formula  system  functional  remark  segregation energy from a substitutional site in bulk Cu (negative if bound) [eV]
ruthenium at the Σ7 (321)[-111] symmetric tilt grain boundary in fcc copper  solute on the Cu site 3.0 Å away from the interface plane, boundary area of 0.96 nm² per solute atom  r²SCAN  this method missed its lab check  -0.09